WC gives CaCu₄In (F-43m, No. 216) (+0.75% [001] uniaxial strain) a density of states within about 0.2 eV of the Fermi level of 0.484 states/eV per atom.
rev-vdW-DF2 predicts that LaPt₄Al₃ (R-3m, No. 166) has a density of states within about 0.2 eV of the Fermi level of 0.280 states/eV per atom.
r²SCAN+rVV10 gives Zr2NiSi2 (Immm) a density of states within about 0.2 eV of the Fermi level of 0.636 states/eV per atom.
HSE06 gives NbRuO₄ (Cmmm, No. 65) (remark: doubtful: the cells may be in different spin or electronic states, so their differences needn't come from the stated change) a density of states within about 0.2 eV of the Fermi level of 0.253 states/eV per atom.
HSE06 gives ZrAlC₂ (P4/mmm, No. 123) a density of states within about 0.2 eV of the Fermi level of 0.447 states/eV per atom and a mean Fermi velocity of 6.309 10⁵ m/s.
r²SCAN gives Ta₂GaC (R3m, No. 160) a density of states within about 0.2 eV of the Fermi level of 0.325 states/eV per atom, a mean Fermi velocity of 5.881 10⁵ m/s, a Drude plasma energy (mean over directions) of 5.121 eV, a Drude plasma energy (in the basal plane) of 6.005 eV, a Drude plasma energy (along c) of 2.564 eV and a resistivity times mean free path, ρλ (mean over directions) of 13.10 10⁻¹⁶ Ω m².
HSE06 predicts that HfNbCGa (P6₃mc, No. 186) has a density of states within about 0.2 eV of the Fermi level of 0.223 states/eV per atom.
HSEsol gives Zr₃Au₃Cu₂ (P-62m, No. 189) a density of states within about 0.2 eV of the Fermi level of 0.762 states/eV per atom.
r²SCAN+rVV10 gives 3R-tantalum diselenide (R3m, No. 160) (pressurized to 4 GPa) a density of states within about 0.2 eV of the Fermi level of 0.744 states/eV per atom and a mean Fermi velocity of 2.923 10⁵ m/s.
LDA predicts that Nb4C2SeSTe2 (Cm) (+1% biaxial strain in the (100) plane) (remark: doubtful) has a density of states within about 0.2 eV of the Fermi level of 0.187 states/eV per atom.
HISS+SOC gives LaPtCu4 (P-6m2) (on the lattice of SrPtCu4) a density of states within about 0.2 eV of the Fermi level of 0.388 states/eV per atom.
HSEsol+SOC gives CdI2-type nickel ditelluride a density of states within about 0.2 eV of the Fermi level of 0.407 states/eV per atom and a mean Fermi velocity of 6.351 10⁵ m/s.
PBEsol predicts that Pt5Cd (C2/m) has a density of states within about 0.2 eV of the Fermi level of 1.062 states/eV per atom, a shear modulus (Hill average) of 71.86 GPa, a Young's modulus (Hill average) of 196.3 GPa, a Poisson's ratio (Hill average) of 0.366, a longitudinal speed of sound in a polycrystal of 4.179 km/s and a transverse speed of sound in a polycrystal of 1.923 km/s.
r²SCAN gives NiPtAl2 (I-4m2) a density of states within about 0.2 eV of the Fermi level of 0.227 states/eV per atom and a mean Fermi velocity of 8.131 10⁵ m/s.
HSE06 gives TaNb₅ (C2/m, No. 12) a density of states within about 0.2 eV of the Fermi level of 1.124 states/eV per atom.
BEEF-vdW predicts that Hf2SnS4TeSe (Cm) has a density of states within about 0.2 eV of the Fermi level of 0.225 states/eV per atom.
HSE06 predicts that 1T-MnSe2 (P-3m1) (+0.75% biaxial strain in the (0001) plane) has a density of states within about 0.2 eV of the Fermi level of 0.245 states/eV per atom, a spin polarisation near the Fermi level of 90.10 % and a largest spin moment on one atom of 3.800 μB. Experiment gives unstrained MnSe2 (pyrite, Pa-3) an ordered moment of 5 μB (for Mn).
HSE06 predicts that Mg₂HfPt₃ (P4/mmm, No. 123) has a density of states within about 0.2 eV of the Fermi level of 0.266 states/eV per atom.
HSE06 gives GePb₂C₂Sn (I-4m2, No. 119) a density of states within about 0.2 eV of the Fermi level of 0.362 states/eV per atom.
PBEsol gives Ni₄ZnCuAl₂ (Cmmm, No. 65) a density of states within about 0.2 eV of the Fermi level of 0.358 states/eV per atom, a shear modulus (Hill average) of 80.69 GPa, a Young's modulus (Hill average) of 210.7 GPa, a Poisson's ratio (Hill average) of 0.305, a longitudinal speed of sound in a polycrystal of 6.152 km/s and a transverse speed of sound in a polycrystal of 3.256 km/s.
HSE06 gives Ga₃AlN₂As₂ (P3m1, No. 156) a density of states within about 0.2 eV of the Fermi level of 0.087 states/eV per atom.
HSE06 predicts that Si₅C (I-4m2, No. 119) (pressurized to 10 GPa) has a density of states within about 0.2 eV of the Fermi level of 0.020 states/eV per atom.
HSE06 predicts that YScTi (I4mm) (on the lattice of YScZr) has a density of states within about 0.2 eV of the Fermi level of 1.101 states/eV per atom and a mean Fermi velocity of 2.665 10⁵ m/s.
PBEsol+SOC gives L10 VPt ((100) in-plane biaxial strain of +3%) a density of states within about 0.2 eV of the Fermi level of 0.800 states/eV per atom and a mean Fermi velocity of 4.096 10⁵ m/s.
PBEsol+SOC predicts that IrAg2Cu3 (P2/m) has a density of states within about 0.2 eV of the Fermi level of 0.535 states/eV per atom.
WC predicts that ordered WSi₀.₅Ge₀.₅ (P2/m, No. 10) (in the Ti₂SiGe lattice) has a density of states within about 0.2 eV of the Fermi level of 0.807 states/eV per atom and a mean Fermi velocity of 4.521 10⁵ m/s.
r²SCAN+D3(BJ) predicts that Al₃Si (Pm-3m, No. 221) (remark: doubtful) has a density of states within about 0.2 eV of the Fermi level of 0.398 states/eV per atom and a mean Fermi velocity of 10.45 10⁵ m/s.
rVV10 predicts that 2H-vanadium disulfide (P6₃/mmc, No. 194) has a density of states within about 0.2 eV of the Fermi level of 0.412 states/eV per atom, a spin polarisation near the Fermi level of -53.47 % and a largest spin moment on one atom of 0.786 μB.
HISS gives Cu₂Zn₃ (R-3m, No. 166) (in the Pd₂Zn₃ lattice) a density of states within about 0.2 eV of the Fermi level of 0.194 states/eV per atom.
SCAN+rVV10 predicts that Ti₃TaIn₂ (P4/mmm, No. 123) (pressurized to 2.5 GPa) has a density of states within about 0.2 eV of the Fermi level of 0.618 states/eV per atom.
SCAN gives MgYPt₂Si₂ (P-3m1, No. 164) a density of states within about 0.2 eV of the Fermi level of 0.341 states/eV per atom.
optB86b-vdW predicts that Nb₂Cu (P2₁/m, No. 11) has a density of states within about 0.2 eV of the Fermi level of 0.816 states/eV per atom.